Calculated properties

LiHTa2O6 [R3] / AM05 / hole mass (harmonic mean over directions) 1.899 m_e
TiSiO4 [P-3m1], at 6 GPa / LDA / hole mass (harmonic mean over directions) 1.043 m_e
CdAl4O7 [C2/c] / WC (remark: doubtful) / hole mass (harmonic mean over directions) 1.560 m_e
Na2KBiF6 [Fm-3m] / r2SCAN / hole mass (harmonic mean over directions) 1.839 m_e
SnPtS4 [P3m1], +1.6% biaxial strain in the (0001) plane, other dimensions held / PBE+D3(BJ) (remark: doubtful) / hole mass (harmonic mean over directions) 1.176 m_e
K2CdSe2O6 [R-3m] / PW91 / hole mass (harmonic mean over directions) 5.804 m_e
ordered Ge0.25Si0.75O2 [P2/m], +3% (001) biaxial strain, out-of-plane dimension fixed / PBEsol / hole mass (harmonic mean over directions) 1.296 m_e / energy relative to the unstrained cell 29.64 meV/atom / mean in-plane stress, positive in tension 18.68 GPa
tetragonal perovskite strontium tin oxide / PBEsol (remark: doubtful) / hole mass (harmonic mean over directions) 1.905 m_e
ordered Mg0.5Cd0.5WO4 [P2], [001] axis strained uniaxially by +2.4% / PBE (remark: doubtful) / hole mass (harmonic mean over directions) 2.325 m_e
ZrGe2N4 [R3m], [0001] axis strained uniaxially by -1.5% / PBEsol (remark: doubtful) / hole mass (harmonic mean over directions) 1.102 m_e
wurtzite aluminium antimonide, -4.5% (0001) biaxial strain, out-of-plane dimension fixed / LDA / hole mass (harmonic mean over directions) 0.256 m_e / energy relative to the unstrained cell 55.53 meV/atom / mean in-plane stress, positive in tension -7.637 GPa [measured: unstrained AlSb (zincblende, F-43m): hole mass = 0.4 m_e (300 K)]
Pb2HfTiO6 [P4mm] / WC / hole mass (harmonic mean over directions) 0.522 m_e
HfSnS2Se2 [P3m1] / PBE / hole mass (harmonic mean over directions) 0.325 m_e
ordered Cd0.75Hg0.25S0.5Se0.5 [Pmm2] / PBE+D3(BJ) / hole mass (harmonic mean over directions) 0.141 m_e / shear modulus (Hill average) 14.10 GPa / Young's modulus (Hill average) 38.94 GPa / Poisson's ratio (Hill average) 0.380 / longitudinal speed of sound in a polycrystal 3.543 km/s
MgZn4S3Se2 [R3m], -1.2% uniaxial strain along [1-100] / AM05 / hole mass (harmonic mean over directions) 0.399 m_e / energy relative to the unstrained cell 0.753 meV/atom / uniaxial stress, positive in tension -0.904 GPa
InGaAlN3 [P3m1], (0001) in-plane biaxial strain of +2.25% / r2SCAN / hole mass (harmonic mean over directions) 0.599 m_e